crystal & symmetry & theory & result & expt. \\
\hline
CuAl$_{3}$P$_{2}$Se$_{2}$ & No. 115 & r²SCAN & mean α$_{L}$ (1000 K) 7.0 ppm/K; mean α$_{L}$ (1300 K) 7.1 ppm/K & - \\
Mg2C3 & Pnnm & r²SCAN & mean α$_{L}$ (100 K) 1.8 ppm/K; mean α$_{L}$ (200 K) 5.9 ppm/K; mean α$_{L}$ (300 K) 8.0 ppm/K; mean α$_{L}$ (400 K) 9.0 ppm/K; mean α$_{L}$ (500 K) 9.6 ppm/K; mean α$_{L}$ (700 K) 10.2 ppm/K & - \\
monoclinic Sr$_{2}$SiO$_{4}$ & - & r²SCAN & mean α$_{L}$ (100 K) 6.8 ppm/K; mean α$_{L}$ (200 K) 9.7 ppm/K; mean α$_{L}$ (300 K) 10.9 ppm/K; mean α$_{L}$ (400 K) 11.5 ppm/K; mean α$_{L}$ (500 K) 11.9 ppm/K; mean α$_{L}$ (700 K) 12.2 ppm/K & - \\
zeta-Fe2N-type W$_{2}$C & - & r²SCAN & mean α$_{L}$ (100 K) 3.2 ppm/K; mean α$_{L}$ (200 K) 4.4 ppm/K; mean α$_{L}$ (300 K) 5.1 ppm/K; mean α$_{L}$ (400 K) 5.5 ppm/K; mean α$_{L}$ (500 K) 5.7 ppm/K; mean α$_{L}$ (700 K) 6.0 ppm/K & linear thermal expansion coefficient = 5.8 10⁻⁶/K (orthorhombic) \\
wurtzite BeO & No. 186 & r²SCAN & mean α$_{L}$ (1000 K) 9.5 ppm/K; mean α$_{L}$ (1300 K) 9.8 ppm/K & - \\
Ba$_{3}$Sc$_{4}$O$_{9}$ & No. 148 & r²SCAN & mean α$_{L}$ (1000 K) 12.1 ppm/K; mean α$_{L}$ (1300 K) 12.2 ppm/K & - \\
Mn$_{3}$Al$_{9}$Si & No. 194 & r²SCAN & mean α$_{L}$ (1000 K) 13.3 ppm/K & - \\
stannite Cu$_{2}$ZnSiTe$_{4}$ & - & r2SCAN+rVV10 & mean α$_{L}$ (1000 K) 9.7 ppm/K; mean α$_{L}$ (1300 K) 9.8 ppm/K & - \\